Calculations on hydrogen loss from adsorbed HCOOH (HCOOH* → HCOO* + H*) on the Ir(211) slab carrying 1.6 preadsorbed C5H4Me groups per nm² (1.82 nm² cell) with rev-vdW-DF2 (remark: not checked against measurements) yield a reaction energy relative to isolated adsorbed species, without coadsorbate interactions of -1.22 eV. Calculations on the reaction TaCp(NH)* → Ta(Cp)* + NH* on N-terminated ε-TaN(10-11) with optB88-vdW//rev-vdW-DF2 (remark: this method puts whole depositions too far uphill) yield a reaction energy relative to isolated adsorbed species, without coadsorbate interactions of 0.00 eV. With rev-vdW-DF2 on r²SCAN+rVV10 geometries, we obtain for the reaction Si-O + CH3OH → Si-OCH3 + H-O of one molecule with one Si-O bond in vitreous Zn2SiO4 (at one 1.65 Å bond picked as typical, with the attacked Si bonded to 4 O, and the leaving O to 1 Si and 2 Zn at angles of 90° and 161° to the bond) (remark: the same calculation in r2SCAN+rVV10 missed its lab check on reaction energies; a learned potential made the glass; other bonds change too; the search is unsure in glasses with a metal; the attacked bond doesn't fully break; includes a lasting rearrangement of the glass) an E(product) − E(empty glass) − E(free molecule) of 2.30 eV. With rev-vdW-DF2, we obtain for the reaction Hf(N(CH3)2)2Cp(NH)* + H* → Hf(N(CH3)2)Cp(NH)* + HN(CH3)2* on Hf/N-terminated HfN(100) (remark: this method puts whole depositions too far uphill) a reaction energy relative to isolated adsorbed species, without coadsorbate interactions of 0.28 eV. Calculations on the reaction La-O + HCl → La-Cl + H-O of one molecule with one La-O bond in amorphous La2O3 (at one 2.46 Å bond picked as typical, with the attacked La bonded to 7 O, and the leaving O to 4 La at angles of 104°, 106° and 135° to the bond) with r²SCAN+rVV10 (remark: this method missed its lab check on reaction energies; a learned potential made the glass; other bonds change too; the search is unsure in glasses with a metal; the molecule falls apart with no barrier; the attacked bond doesn't fully break; includes a lasting rearrangement of the glass) yield an E(product) − E(empty glass) − E(free molecule) of -1.46 eV. With r²SCAN+rVV10//rev-vdW-DF2, we obtain for SiH3CH3(ads) → SiH2CH3(ads) + H(ads) over Cl-precovered (7.2 per nm²) Ru/Si-terminated RuSi(110) of the CsCl type (0.97 nm² cell) (remark: not checked against measurements; the layer rearranges into a higher form than its reference, and a lower one may exist; the surface itself rearranges) a reaction energy relative to isolated adsorbed species, without coadsorbate interactions of -0.03 eV. Calculations on the surface reaction CH2CHC_ads → CHCHC_ads + H_ads on single-crystal Pt(111) with rev-vdW-DF2 (remark: not checked against measurements) yield a reaction energy relative to isolated adsorbed species, without coadsorbate interactions of 0.37 eV. With r²SCAN+rVV10, we obtain for the reaction InCl3(g) → InCl2* + Cl* (dissociative adsorption) at the two atoms of one dimer (bare Ge and bare Ge) on otherwise H-terminated Ge(001)-(2×1) (2.56 nm² cell) (remark: not checked against measurements) a reaction energy ΔE, separated reactants → product of -2.34 eV. Calculations on the reaction Ni(CH2CHCH2)(Cp)* → Ni(CH2CHCH2)* + (Cp)* on Al-terminated Ni2Al3(10-11) with rev-vdW-DF2 (remark: this method puts whole depositions too far uphill) yield a reaction energy relative to isolated adsorbed species, without coadsorbate interactions of -2.86 eV. With optB88-vdW//rev-vdW-DF2, we obtain for the elementary step Al(CH3O)(CH3)2* → Al(CH3O)(CH3)* + CH3* on the Al-terminated D0₂₃-ZrAl3(110) slab (remark: this method puts whole depositions too far uphill) a reaction energy relative to isolated adsorbed species, without coadsorbate interactions of -0.10 eV. Calculations on the ligand transfer F* + TiCl4 → Cl* + TiFCl3, which hands Cl to a top Y atom (originally bonded to 3 O and 3 F) on bixbyite-structure Y2O3(111) fluorinated to 3.1 F per nm² (1.94 nm² cell) with r²SCAN+rVV10 (remark: not checked against measurements; the ligand ends on another atom) yield a reaction energy from the separated reactants to the separated products of -0.62 eV. With r²SCAN+rVV10//rev-vdW-DF2, we obtain for the reaction N2H4* + I* → NH2NH* + HI* on Mo(321) precovered with 5.4 I per nm² (1.11 nm² cell) (remark: not checked against measurements; the layer rearranges into a higher form than its reference, and a lower one may exist) a reaction energy relative to isolated adsorbed species, without coadsorbate interactions of 1.16 eV. With RPBE//rev-vdW-DF2, we obtain for the reaction Co(tmeda)* → Co(CH3N(CH3)CH2CHN(CH3)CH3)* + H* on Co/Si-terminated CoSi2(110) (tmeda: tetramethylethylenediamine) (remark: this method puts whole depositions too far uphill) a reaction energy relative to isolated adsorbed species, without coadsorbate interactions of -0.16 eV. Calculations on the reaction Si2H6(g) → SiH3* + SiH3* (dissociative adsorption; SiH3 goes to the N rest atom and SiH3 to the Al adatom) at an adatom and the nearest rest atom (bare Al and bare N) on clean AlN(000-1)-2×2 with Al adatoms (1.00 nm² cell) with rev-vdW-DF2//r²SCAN+rVV10 (remark: not checked against measurements) yield a reaction energy ΔE, separated reactants → product of -3.03 eV. With optB88-vdW//rev-vdW-DF2, we obtain for the elementary step Ru(C2H5)Cl3* → RuCl3* + C2H5* on RuAl(110) with mixed Al/Ru termination (remark: this method puts whole depositions too far uphill) a reaction energy relative to isolated adsorbed species, without coadsorbate interactions of 0.49 eV. With optB88-vdW//rev-vdW-DF2, we obtain for the reaction Ru(hfac)2(CO)2* + O* → Ru(hfac)2(CO)* + CO2* on Ru(0001) (hfac: hexafluoroacetylacetonate) (remark: this method puts whole depositions too far uphill) a reaction energy relative to isolated adsorbed species, without coadsorbate interactions of 0.00 eV. With r²SCAN+rVV10//rev-vdW-DF2, we obtain for the reaction chd* → cyclo[CH2CHCHCHCHCH]* + H* on Mo/Si-terminated tetragonal MoSi2(110) (chd: 1,3-cyclohexadiene) (remark: not checked against measurements) a reaction energy relative to isolated adsorbed species, without coadsorbate interactions of 0.45 eV. Calculations on decomposition of CH4* to CH3* + H* on Al/Rh-terminated RhAl(110) preloaded with 7.9 CH3/nm² (1.01 nm² cell) with rev-vdW-DF2 (remark: not checked against measurements) yield a reaction energy relative to isolated adsorbed species, without coadsorbate interactions of 1.46 eV. With rev-vdW-DF2//r²SCAN+rVV10, we obtain for the etch step (*As)2(*AsCl)GaCl → the surface without it + GaCl(g) (GaCl leaving; once the site has reacted with 1 Cl2) on bare GaAs(110) (1.35 nm² cell) (remark: not checked against measurements; it's only for a move to another site) a ΔE (adsorbed products, before desorption) of 1.14 eV. Calculations on the splitting of SiH3SiH2SiH2* into SiH3SiH2* and SiH2* on the Mo5Si3(110) surface with silicon as the outermost layer with rev-vdW-DF2 (remark: not checked against measurements; a bond is so stretched that an adsorbate may be little more than its pieces) yield a reaction energy relative to isolated adsorbed species, without coadsorbate interactions of -0.41 eV. With rev-vdW-DF2//r²SCAN+rVV10, we obtain for the etch step (*NH)(*O)SiF2 + HF(g) + HF(g) → (*NH)SiF3 + *OH + HF(g) (HF breaking the Si-O back bond, with a second HF as the proton's relay; once the site has reacted with 1 HF) on amorphous Si2N2O with 1.7 NH2, 3.4 OH and 3.4 NH per nm² (at the Si that starts bonded to F at 1.58, F at 1.60, O at 1.62 and N at 1.68 Å, whose 1.62 Å bond breaks, 1.18 nm² cell) (remark: not checked against measurements; its edge-sharing tetrahedra may be unusually reactive; one patch of a glass that a learned potential made; one site of one small amorphous model; the surface is metastable, as it has a lower form) a reaction energy from separated reactants to separated products of -0.42 eV and a reaction energy from separated reactants to adsorbed products of -1.07 eV. With HSE06-D3(BJ)//r²SCAN+rVV10, we obtain for the etch step (*Si)SiCl3 + *Ge-Cl → *Si-*Ge + SiCl4(g), where the two that stay were already bonded before the step (SiCl4 leaving, with a neighbour's Cl; once the site has reacted with 2 HCl) on Cl-terminated Si0.5Ge0.5(100)-(2×1) with one Cl per dimer atom (at the Si that starts bonded to Cl at 2.04, Cl at 2.04, Cl at 2.04 and Si at 2.38 Å, whose 2.38 Å bond breaks, 1.22 nm² cell) (remark: not checked against measurements; includes the strain of a crowded layer; may include the relief of strain in an etched pit; one random arrangement of the alloy) a ΔE (adsorbed products, before desorption) of 0.64 eV. Calculations on the dissociation of adsorbed Zn(C2H5)(dmap) into adsorbed Zn(C2H5) and adsorbed dmap on Ni(111) (dmap: 1-dimethylamino-2-propoxide) with r²SCAN+rVV10//rev-vdW-DF2 (remark: this method puts whole depositions too far uphill) yield a reaction energy relative to isolated adsorbed species, without coadsorbate interactions of -0.39 eV. With rev-vdW-DF2//r²SCAN+rVV10, we obtain for the etch step F2(g) → F (on 1 Hf) + F (on 2 Hf), with the surface's O-Hf and O-O formed, and Hf-O parted (F2 breaking its F-F bond) on bare monoclinic HfO2(-111) (1.31 nm² cell) (remark: not checked against measurements; other bonds change too) a ΔE_rxn (separated reactants → product) of -3.18 eV. Calculations on the reaction dmap* + HI* → Hdmap* + I* on Cu(111) (Hdmap: 1-dimethylamino-2-propanol, dmap: 1-dimethylamino-2-propoxide) with rev-vdW-DF2 (remark: not checked against measurements) yield a reaction energy relative to isolated adsorbed species, without coadsorbate interactions of -1.30 eV. With r²SCAN+rVV10//rev-vdW-DF2, we obtain for the reaction Rh(cod)(Cp)* + H* → Rh(cod)* + CpH* on Rh(100) (cod: 1,5-cyclooctadiene) (remark: this method puts whole depositions too far uphill) a reaction energy relative to isolated adsorbed species, without coadsorbate interactions of -1.89 eV. Calculations on the reaction Al-O + H2 → Al-H + H-O of one molecule with one Al-O bond in vitreous Zr2Al2O7 (lowest found in a search over such bonds) with rev-vdW-DF2 on r²SCAN+rVV10 geometries (remark: the same calculation in r2SCAN+rVV10 missed its lab check on reaction energies; a learned potential made the glass; the search is unsure in glasses with a metal) yield an E(product) − E(empty glass) − E(free molecule) of 0.90 eV. With optB88-vdW//rev-vdW-DF2, we obtain for the reaction cyclo[CH(SiH2)CHCHCHCH]* → (Cp)* + SiH2* on Si-terminated HfSi(210) (axes b < c < a) (remark: not checked against measurements) a reaction energy relative to isolated adsorbed species, without coadsorbate interactions of -0.82 eV. With r²SCAN on r²SCAN+rVV10 geometries, we obtain for the reaction La-O + HBr → La-Br + H-O of one molecule with one La-O bond in vitreous LaAlO3 (lowest found in a search over such bonds) (remark: the same calculation in r2SCAN+rVV10 missed its lab check on reaction energies; a learned potential made the glass; the search is unsure in glasses with a metal; the attacked bond doesn't fully break) an E(product) − E(empty glass) − E(free molecule) of -0.87 eV. Calculations on the etch step *PH2 + *PH → *P + PH3(g) (PH3 forming from PH2 and a neighbouring PH; once the site has reacted with 3 HF) on bare GaP(110) (1.25 nm² cell) with rev-vdW-DF2//r²SCAN+rVV10 (remark: not checked against measurements; other bonds change too; the initial surface may have a lower form) yield a reaction energy (to the separated products, at the best site found) of 1.29 eV. Calculations on the etch step (*Si)(*SiH)SiH2 + H(g) → (*Si)SiH3 + *SiH• (H• breaking the Si-Si chain bond; once the site has reacted with 1 H2) on slab of Si(110) whose top-layer atoms are each capped with one H (1.25 nm² cell) with HSE06-D3(BJ)//r²SCAN+rVV10 with a CCSD(T) cluster correction (remark: not checked against measurements) yield a ΔE (separated reactants → product) of -0.95 eV. With ωB97M-V//r²SCAN+rVV10, we obtain for the ligand transfer F* + Al(CH3)3 → CH3* + AlF(CH3)2, which hands CH3 to a top In atom (originally bonded to 3 O and 3 F; already with 1 CH3 in place of as many F) on bixbyite-structure In2O3(111) fluorinated to 3.4 F per nm² (1.78 nm² cell) (remark: not checked against measurements; other bonds change too) a reaction energy from the separated reactants to the separated products of -0.19 eV, a reaction energy from the separated reactants to the adsorbed products, before desorption of -2.72 eV and a desorption energy (E_des) of the gas-phase product of 2.53 eV.